Simulation summary

At the PET-OMat-S (machine-learned potential) level, Na₄GaBr₅ (C2/m) shows a frequency of the lowest Γ-point optical mode (negative values denote imaginary frequencies) of 45.94 cm-1.
At the HSE06 hybrid DFT level, ScSiIO6 (P312) shows a threshold energy for strong absorption (10 per micrometer) of 2.856 eV, an optical reflectivity at a wavelength of 589 nm of 22.89 %, a real part of the complex refractive index at 589 nm of 2.835, an optical constant k at λ = 589 nm of 0.000, a real part of the complex refractive index at 193 nm of 2.117 and an optical constant k at λ = 193 nm of 1.343.
According to HSE06 hybrid DFT, MnCoB₂ (Pmc2₁) (remark: doubtful: it relaxed to a cell whose proportions differ from the given one's by over 8%) has a volume of 8.8 Å3/atom.
At the MS-PBEl level, Cs₂NpBr₆ (Fm3̄m) (remark: doubtful: the cells may be in different spin or electronic states, so their differences needn't come from the stated change) shows a formation energy from the elements of -1.54 eV per atom. In experiments on it, the formation enthalpy is -1682.3 kJ/mol (298.15 K).
According to HSE06 hybrid DFT, HfNi₃Si₄ (Pm) (-4.5% equibiaxial strain in (010)) has a calculated band gap Eg of 0.00 eV.
At the r2SCAN+SOC level, KLuTe₂ (P6₃/mmc) shows a volume of 34.5 Å3/atom.
According to DFT-LDA, BaSr₂Ag₃O₆ (C2/m) has a formation energy from the elements of -1.93 eV per atom.
At the PET-OMat-S (machine-learned potential) level, ScAuPd4 (F-43m) shows a polycrystalline longitudinal sound velocity of 4.380 km s⁻¹, an isotropic aggregate VS of 2.186 km s⁻¹ and a Debye temperature (elastic) of 284.1 K.
According to r2SCAN meta-GGA, BaZrPbO₅ (C2/c) has a directionally averaged hole effective mass (harmonic mean) of 0.746 m₀ and a median optical transition energy of 6.993 eV.
At the r2SCAN meta-GGA level, Pb₂Mg₃SnS₆ (P3m1) shows a volume of 21.7 Å3/atom.
According to revPBE0, BaSb3 (P21/c) has a calculated band gap Eg of 1.46 eV.
According to RPA@r2SCAN, VAl2Mo2C5 (R3m) has a formation energy from the elements of 0.05 eV per atom.